CrF$_3$(01$\bar{1}$2) at its fivefold site, reaction Cr* + 3 F* + 2 Sn(acac)2(g) → Cr vacancy + CrF(acac)2(g) + 2 SnF(acac)(g) at a top Cr atom (originally bonded to 5 F), 1.27 nm² surface cell; r2SCAN+rVV10 (remark: this method missed its lab check on which materials etch; includes a rearrangement of the surface); overall reaction energy per removed atom: 4.14 eV
FeF$_3$(01$\bar{1}$2) at its fivefold site, reaction Fe* + 3 F* + 3 Sn(acac)2(g) → Fe vacancy + Fe(acac)3(g) + 3 SnF(acac)(g) at a top Fe atom (originally bonded to 5 F), 1.33 nm² surface cell; ωB97M-V//r2SCAN+rVV10 (remark: r2SCAN+rVV10 missed its lab check on which materials etch; another spin state is close in energy); overall reaction energy per removed atom: 3.04 eV
(001) surface of SnF$_4$, reaction Sn* + 4 F* + 2 Hdmae(g) → Sn vacancy + SnF2(dmae)2(g) + 2 HF(g) (dmae = 2-dimethylaminoethoxide) at a top Sn atom (originally bonded to 6 F), 1.65 nm² surface cell; HSE06-D3(BJ)//r2SCAN+rVV10 (remark: r2SCAN+rVV10 missed its lab check on which materials etch); overall reaction energy per removed atom: 2.90 eV
fluorinated m-ZrO$_2$($\bar{1}$11) with 18.0 F/nm², reaction Zr* + 4 F* + C2H6(g) → Zr vacancy + ZrF3(C2H5)(g) + HF(g) at a top Zr atom (originally bonded to 6 F; already out on the surface, 6.4 Å from its lattice site), restructured surface, 1.33 nm² supercell; RPBE//r2SCAN+rVV10 (remark: r2SCAN+rVV10 missed its lab check on which materials etch; the surface has many rebuilt forms, and lower ones may exist; the surface is metastable, as it has a lower form); overall reaction energy per removed atom: 3.32 eV